Compound  Symmetry  System  Theory  Remark  Result
K2LiGaF6  Fm-3m, no. 225  at 2.5 GPa  DFT (PBEsol)  -  effective mass of electrons 0.67 mₑ
CoCu7  Fm-3m, no. 225  -  PBEsol+SOC  not the ground state  computed band gap 0.00 eV
Zr3MoCN3  P4/mmm, no. 123  -  HSE06 hybrid DFT  -  ΔHf -1.24 eV/atom
LuBiH2O2S2  Pm  -  MACE-MPA-0 (machine-learned potential)  -  VRH shear modulus G 19.23 GPa; Young's modulus E in the Hill approximation 50.84 GPa; polycrystalline Poisson's ratio ν (Hill average) 0.322; longitudinal wave speed cL in a polycrystal 3.464 km s⁻¹; isotropic aggregate VS 1.776 km s⁻¹; Debye temperature from elastic constants 233.1 K
UReB4  Cmmm, no. 65  -  SevenNet-l3i5 (machine-learned potential)  -  ΔHf -0.53 eV/atom
InSiTe3  P-31m  +0.5% biaxial strain in the (0001) plane  vdW-DF2  -  E(ε) − E(0) 0.371 meV/atom; direction-averaged in-plane stress σip (positive for tension) 0.328 GPa
NiNb2S4Se2  C2/m, no. 12  shear strain of +3.6% between the [001] and [010] directions  PBEsol+DMFT  -  largest paramagnetic-state d-shell local moment at long times 0.081 μB; instantaneous d-shell moment (maximum over sites) 1.655 μB; quasiparticle mass enhancement factor m*/mb 1.088
Pb3SnSe3Te  Amm2, no. 38  under biaxial strain of -2% in the (001) plane  DFT-LDA  -  E(ε) − E(0) 8.251 meV/atom; direction-averaged in-plane stress σip (positive for tension) -2.292 GPa